rs-Al0.75Sc0.25N with 8.33 cation% Mg and 8.33 cation% Si, stress-free, one quasi-random Al28Sc12Si4Mg4N48 cell; DFT (LDA) (remark: the same calculation in r2SCAN+rVV10 missed its lab check); E − Ewz: 87.1 meV per formula unit